Calculated properties

Formula & Case & Method & Remark & Result \\
\hline
1L-GaS on polar 1L-CuInP2S6 & √3×√3 on 1×1 cells, rotated by 30°, the polar layer strained to fit, as the polar layer's dipole switches from away from GaS to toward it & optB86b-vdW & not checked against measurements & change in energy -1.48 meV/Å²; change in the electrostatic potential step (vacuum above minus below) 0.900 V; change in the mean electrostatic potential at GaS's atoms relative to the polar layer's 0.486 V \\
heterostructure of monolayer InSe on polar monolayer α-In2Se3 & 1×1 cell on a 1×1 polar layer, mismatch taken up by the polar layer, as its dipole flips from pointing away from InSe to pointing at it & HSE06-D3(BJ) on r2SCAN+rVV10 geometries & not checked against measurements & change in energy 1.09 meV/Å²; change in the electrostatic potential step (vacuum above minus below) 2.746 V \\
monolayer H-WTe2 on a polar monolayer of α-In2Se3 & 2×2 on √3×√3 cells, rotated by 30°, the polar layer strained to fit, as the polar layer's dipole switches from away from H-WTe2 to toward it & rev-vdW-DF2 & not checked against measurements; rough, as the gap is nearly or fully closed & change in energy 2.05 meV/Å²; change in the electrostatic potential step (vacuum above minus below) 1.843 V; change in the valence band offset (H-WTe2's edge minus the polar layer's) -0.778 eV; change in the conduction band offset (H-WTe2's edge minus the polar layer's) -0.739 eV; change in the mean electrostatic potential at H-WTe2's atoms relative to the polar layer's 0.748 V \\
van der Waals heterostructure of monolayer SnSe2 on polar monolayer Ga2Se3 (α-In2Se3 structure) & 1×1 cell on a 1×1 polar layer, mismatch taken up by the polar layer, as its dipole flips from pointing away from SnSe2 to pointing at it & r2SCAN+rVV10 & not checked against measurements; rough, as the gap is nearly or fully closed & change in energy 0.81 meV/Å²; change in the valence band offset (SnSe2's edge minus the polar layer's) -1.208 eV; change in the conduction band offset (SnSe2's edge minus the polar layer's) -1.333 eV; change in the mean electrostatic potential at SnSe2's atoms relative to the polar layer's 1.165 V \\
monolayer H-MoTe2 on a polar monolayer of CuInP2S6 & √3×√3 on 1×1 cells, rotated by 30°, the polar layer strained to fit, as the polar layer's dipole switches from away from H-MoTe2 to toward it & optB86b-vdW & not checked against measurements & change in energy -1.45 meV/Å²; change in the electrostatic potential step (vacuum above minus below) 0.901 V; change in the valence band offset (H-MoTe2's edge minus the polar layer's) -0.393 eV; change in the conduction band offset (H-MoTe2's edge minus the polar layer's) -0.545 eV; change in the mean electrostatic potential at H-MoTe2's atoms relative to the polar layer's 0.489 V \\
1L-SnSe2 on polar 1L-CuInP2Se6 & √3×√3 on 1×1 cells, rotated by 30°, the polar layer strained to fit, as the polar layer's dipole switches from away from SnSe2 to toward it & rev-vdW-DF2 & not checked against measurements & change in energy -0.81 meV/Å²; change in the electrostatic potential step (vacuum above minus below) 0.537 V; change in the conduction band offset (SnSe2's edge minus the polar layer's) -0.213 eV; change in the mean electrostatic potential at SnSe2's atoms relative to the polar layer's 0.242 V \\
1L-WS2 on polar 1L-CuGaP2Se6 & 2×2 cell on a 1×1 polar layer, mismatch taken up by the polar layer, as its dipole flips from pointing away from WS2 to pointing at it & HSE06-D3(BJ) on r2SCAN+rVV10 geometries & not checked against measurements; probably too large, from the D3 term & change in energy -3.93 meV/Å² \\
ML GaTe (GaSe prototype) atop polar ML α-In2Se3 & 1×1 on 1×1 cells, the polar layer strained to fit, as the polar layer's dipole switches from away from GaSe-type GaTe to toward it & HSE06-D3(BJ) on r2SCAN+rVV10 geometries & not checked against measurements & change in energy 2.07 meV/Å²; change in the electrostatic potential step (vacuum above minus below) 2.573 V \\
heterostructure of monolayer GaS on polar monolayer α-In2Se3 & 2×2 on √3×√3 cells, rotated by 30°, the polar layer strained to fit, as the polar layer's dipole switches from away from GaS to toward it & rev-vdW-DF2 & not checked against measurements & change in energy 0.65 meV/Å²; change in the electrostatic potential step (vacuum above minus below) 2.125 V; change in the mean electrostatic potential at GaS's atoms relative to the polar layer's 1.021 V \\
van der Waals heterostructure of monolayer InSe on polar monolayer Ga2Te3 (α-In2Se3 structure) & 1×1 cell on a 1×1 polar layer, mismatch taken up by the polar layer, as its dipole flips from pointing away from InSe to pointing at it & HSE06-D3(BJ) on r2SCAN+rVV10 geometries & not checked against measurements & change in energy 1.21 meV/Å²; change in the electrostatic potential step (vacuum above minus below) 1.855 V \\
1L-PtS2 on polar 1L-CuInP2S6 & √3×√3 on 1×1 cells, rotated by 30°, the polar layer strained to fit, as the polar layer's dipole switches from away from PtS2 to toward it & rev-vdW-DF2 & not checked against measurements & change in energy -2.32 meV/Å²; change in the electrostatic potential step (vacuum above minus below) 1.106 V; change in the conduction band offset (PtS2's edge minus the polar layer's) -0.891 eV; change in the mean electrostatic potential at PtS2's atoms relative to the polar layer's 0.718 V \\